Calculated properties

Compound; Symmetry; System; Method; Remark; Electron effective mass [electron masses]
h-BN; P63/mmc, No. 194; +1.6% uniaxial strain along [1-100], other dimensions held; DFT-r2SCAN; -; 0.54
ordered Sn0.125Si0.875C; Cm, No. 8; +4.5% shear strain between [001] and [010]; DFT (LDA); -; 0.34
ZrGeO4; Pmn21, No. 31; +3% biaxial strain in the (100) plane, other dimensions held; DFT (LDA); -; 0.36
Sn2PbBaO6; Pmm2, No. 25; -; RPBE; -; 0.23
PbSi5N8; Pm; -; DFT-r2SCAN; -; 0.57
alpha-AlCaF5; -; -; DFT-PBE; -; 0.57
ordered SnS0.5Te0.25Se0.25; Pm, No. 6; -2.4% biaxial strain in the (001) plane; mBJ; -; 0.34
Ga5AlN6; R3; +1.6% uniaxial strain along [0001], other dimensions held; DFT-PBE; -; 0.18
CaCN2; R-3m, No. 166; +2.4% uniaxial strain along [11-20]; SCAN; -; 0.59
T2-Al2MgC2; P-3m1, No. 164; +2.4% biaxial strain in the (0001) plane, other dimensions held; GLLB-SC; -; 0.39
SrGa2Se4; Cccm; -; PBEsol+D3(BJ); -; 0.36
demicheleite-(Br) (BiSBr); Pnma, No. 62; +3.6% uniaxial strain along [010]; r2SCAN+rVV10; -; 0.43
Sc2YLuO6; Imm2, No. 44; -; DFT-r2SCAN; -; 0.63
ordered Ge0.125Si0.875; Amm2, No. 38; -; DFT (LDA); doubtful; 0.32
P2Se5; Fdd2, No. 43; -; DFT-PBE; -; 0.56
GeSi2N4; Pm, No. 6; +2.4% biaxial strain in the (001) plane; DFT (LDA); -; 0.54
Sc2LaS4Br; P4/mmm, No. 123; -; DFT-r2SCAN; -; 0.74
TaScCa2O6; I4/m, No. 87; -; DFT-r2SCAN; doubtful; 0.90
ordered InP0.75As0.25; Amm2, No. 38; -; DFT-r2SCAN; -; 0.06
Ba2SnTiO6; Fm-3m; -1% uniaxial strain along [110]; DFT-PBEsol; doubtful; 0.48
ordered GaSe0.75S0.25; P3m1, No. 156; +3.6% shear strain between [11-20] and [0001]; PBE+D3(BJ); -; 0.13
Sc2GeSiO7; Cm; -1.6% biaxial strain in the (001) plane; DFT-PBEsol; doubtful; 2.45
ordered Zr0.5Ti0.5O2; P-4m2, No. 115; at 2 GPa; mBJ; doubtful; 1.54
RbPF6; R-3; -; r2SCAN+D4; -; 0.57